Simulation summary

With transition-state theory on HSE06-D3(BJ)//r2SCAN+rVV10, we obtain for the reaction C3H7Cl2OSi* + H2 → C3H8Cl2OSi + H* at a full inhibitor layer of trichloro(propyl)silane (bound by Si(nPr)Cl3 + H* → SiC3H7Cl2* + HCl; 2.7 per nm²) on a-Al2O3 slab with 7.2 surface OH per nm² (A = 1.11 nm², P = 10 Pa) (remark: r2SCAN+rVV10 missed its lab check on layers' densities and losses; one patch of a glass that a learned potential made; the slab has a lower form; with estimated vibrations) a log10 of the rate constant of the reaction from the adsorbed state in s⁻¹ (250 °C) of -10.9.
With r2SCAN+rVV10, we obtain for an O atom (in MoO2; bonded to Mo; one of 2 alike) of the adsorbed product of the step O-H* + O-MoO2Cl* → (O)2MoO2* + HCl (earlier: MoO2Cl2 binds at O-H and loses Cl as HCl) on OH/H-terminated Si(100)-(2×1) (one of each per dimer, all OH on the same side of the dimer row) (θ = 0.85 nm⁻²) (remark: the product may have lower forms) a bond length O-Mo of 1.68 Å and a height above the adsorbate-free surface's top heavy atom of 2.2 Å.
With LAK on r2SCAN geometries, we obtain for an In atom (bonded to 4 O; 3.86 Å from the defect) at an O vacancy holding one H (charge +1; as H on metal; the missing O was bonded to 1 Ga and 3 Zn; nearest metals Ga at 1.7 Å, Zn at 2.0 Å, Zn at 2.3 Å, Zn at 2.6 Å and Ga at 3.8 Å) in low-density a-InGaZnO4 model with ρ = 4.75 g·cm⁻³ (remark: such values missed their lab check, which had only other elements; a learned potential made the glass) a quadrupole coupling C_Q of ¹¹⁵In of 155 MHz.
With r2SCAN+rVV10, we obtain for S-for-Ti substitution in a freestanding monolayer of TiS3 a most stable charge with Fermi level in mid gap of 0.00 e.
Calculations on the single Shockley stacking fault (3,1) on (0001) in SiC in P63mc (4H polytype, Zhdanov numbers counted towards the Si face, under 2% tensile biaxial strain in the plane, repeated every 50 Å) with HSE06 on r2SCAN geometries (remark: not checked against measurements; a shift away from the gap comes only from the repetition) yield a computed band gap narrowing of 0.253 eV, a valence band edge relative to the perfect crystal's of -0.007 eV and a conduction band edge relative to the perfect crystal's of -0.260 eV.
Calculations on the C interstitial in m-HfO2 (spin magnetic moments of 1 and 0 μB in charge states -1 and -2, respectively, metastable in charge state -1) with r²SCAN (remark: one charge is never the lowest (negative U); such barriers missed their lab check, and real ones can be far lower) yield a classical capture barrier from the configuration-coordinate curves (electron capture at charge -1) of 0.18 eV and a Marcus capture barrier (electron capture at charge -1) of 0.17 eV.
Calculations on the elementary step RhH(PF3)2* → RhH(PF3)* + PF3* on RhAl(110) with mixed Al/Rh termination with harmonic transition-state theory on r2SCAN+rVV10//rev-vdW-DF2 (remark: the same calculation in rev-vdW-DF2 missed its lab check on barriers; no saddle, as the path falls straight to the products) yield a log10 of the forward rate constant in s⁻¹ (200 °C) of 6.9, a log10 of the forward rate constant in s⁻¹ (300 °C) of 8.0, a log10 of the forward rate constant in s⁻¹ (400 °C) of 8.8 and a log10 of the backward rate constant in s⁻¹ (300 °C, per site at unit coverages) of 3.3.
With r2SCAN with HSE06 band edges + a hydrogenic model with r2SCAN's band mass, we obtain for Al at the Si position in GeSi3 in P-4m2 (ordered alloy, Wyckoff position 2g with 2 Si and 2 Ge neighbors at an average distance of 2.38 Å, most favorable growth conditions for this defect, Δμ_Al = 0 eV, Δμ_Si = 0 eV) (remark: not checked against measurements) a formation energy with Fermi level at valence band top (charge 0) of 0.99 eV.
With RPBE//rev-vdW-DF2, we obtain for the surface reaction SiCl3F* → SiCl3* + F* on the Si-terminated IrSi(011) surface (axes b < a < c) (remark: the path may rise further; only an estimate, as no saddle converged; further bonds break past the saddle) an energy of the transition state relative to the gas-phase reactant of 1.32 eV.
Calculations on a Cl atom (bonded to 3 Ru of the surface) of reacted SiMe2Cl2 (split into C2H6ClSi (on Ru) and Cl (on Ru)) on clean Ru(0001) (θ = 0.99 nm⁻²) with r2SCAN on r2SCAN+rVV10 geometries (remark: other products may be lower) yield a Bader charge of Cl (ground state) of -0.48 e, a Bader charge of Cl (with the core hole, counting its charge) of -0.03 e and an adsorbate's gain of Bader electrons with the core hole (which overstates the charge transfer) of 0.61.
With LC-ωPBE-D3(BJ)/SMD//B3LYP-D4, we obtain for the aqueous cleavage of the Si-O bond of Si(OSiH3)2F-OSiH3 (a cluster model of SiO2) by HF with H3PO4 (3 further explicit waters, etchant at 1 mol/L, its parts already together, associative path) (remark: this method missed its lab check) a Gibbs energy of the reactant complex relative to the separated reactants (25 °C) of 28.6 kJ/mol, a Gibbs energy of the first transition state relative to the separated reactants (Si-F forms and H transfer, 25 °C) of 62.5 kJ/mol, a Gibbs energy of the first intermediate relative to the separated reactants (adduct, 25 °C) of 44.5 kJ/mol, a Gibbs energy of the second intermediate relative to the separated reactants (adduct, 25 °C) of 48.9 kJ/mol, a Gibbs energy of the third transition state relative to the separated reactants (Si-O breaks, 25 °C) of 55.8 kJ/mol and a Gibbs energy of the product complex relative to the separated reactants (25 °C) of 34.7 kJ/mol.
With r2SCAN+rVV10, we obtain for one Ne atom in hydrogenated amorphous SiCN with 21 atomic percent hydrogen (simulated as Si46N32C26H28) (remark: not checked against measurements; the glass is a bond-switching model; in some cells the top is approximate, as no saddle converged) a barrier to permeation (highest point of the easiest path through the glass, relative to the free gas, median over 5 cells) of 1.00 eV and a barrier to permeation with zero-point energy (highest point of the easiest path through the glass, relative to the free gas, median over 5 cells) of 1.03 eV.